TbPtAs (#216) / BEEF-vdW / elastic Debye temperature θD: 176.5 K
Cu5Hg (Cmmm) / DFT-PBEsol / elastic Debye temperature θD: 281.6 K
Nb3C4 (Immm) / DFT-HSE06 / elastic Debye temperature θD: 640.4 K
Y2ScInN4 (#12) / DFT-PBEsol / elastic Debye temperature θD: 585.5 K
In3Ga2P3Sb2 (#44) / SevenNet-0 (machine-learned potential) / elastic Debye temperature θD: 211.3 K
In3AlP3As (#25) / PET-MAD-S 1.6 (machine-learned potential) / elastic Debye temperature θD: 305.1 K
NiMoH6 (R-3m) / DFT-HSE06 / elastic Debye temperature θD: 482.8 K
NbAu2 (#191) / DFT-r2SCAN / elastic Debye temperature θD: 273.8 K
Ca2LaTaO6 (#148) / DFT-PBEsol / elastic Debye temperature θD: 454.4 K
TiW2NiSi4 (#6) / DFT-PBEsol / elastic Debye temperature θD: 354.8 K
Ta3Si5Ge (#5) / DFT-r2SCAN / elastic Debye temperature θD: 533.2 K
Zr2CoPtSi2 (#12) / HISS / elastic Debye temperature θD: 506.1 K
NaTlZn2P2 (#164) / DFT-r2SCAN / elastic Debye temperature θD: 278.9 K
Mg2SnS4 (#164) / DFT-r2SCAN / elastic Debye temperature θD: 339.5 K
NbAuGa (#187) / DFT-r2SCAN / elastic Debye temperature θD: 309.3 K
Hg2Cd5S7 (#119) / DFT-PBEsol / elastic Debye temperature θD: 200.1 K
Hf2TaW6 (#12) / DFT-PBEsol / elastic Debye temperature θD: 285.7 K
ScPbIO6 (#149) / DFT-r2SCAN / elastic Debye temperature θD: 347.6 K
WFePt6 (#123) / MACE-MPA-0 (machine-learned potential) / elastic Debye temperature θD: 318.1 K
TiZr2C2 (#71), in the HfZr2C2 lattice / DFT-PBEsol / elastic Debye temperature θD: 549.5 K
Sr2ZrTiO6 (#12) / DFT-r2SCAN / elastic Debye temperature θD: 508.4 K
ScB6As7 (#146) / DFT-r2SCAN / elastic Debye temperature θD: 462.3 K
RhPd5 (#65) / DFT-PBEsol / elastic Debye temperature θD: 322.1 K
YFeTl5 (#139) / MACE-MPA-0 (machine-learned potential) / elastic Debye temperature θD: 141.6 K
Ga4Al3Sb4As3 (#44) / PET-OMat-S (machine-learned potential) / elastic Debye temperature θD: 284.8 K
GaAl4AsSb4 (#44) / PET-OMAD-S+D3(BJ) (machine-learned potential) / elastic Debye temperature θD: 279.4 K
HfZrO4 (#6) / WC / elastic Debye temperature θD: 455.9 K
Y3Ni4Sn4 (Immm) / DFT-PBEsol / elastic Debye temperature θD: 308.5 K
Mg3Cd2ZnSe6 (#156) / DFT-PBEsol / elastic Debye temperature θD: 214.1 K
BeCd3S2Te2 (R3m) / DFT-r2SCAN / elastic Debye temperature θD: 211.2 K
BeSc2SiN4 (#121) / DFT-PBEsol / elastic Debye temperature θD: 550.3 K
TaCoNi2 (#123) / DFT-r2SCAN / elastic Debye temperature θD: 462.2 K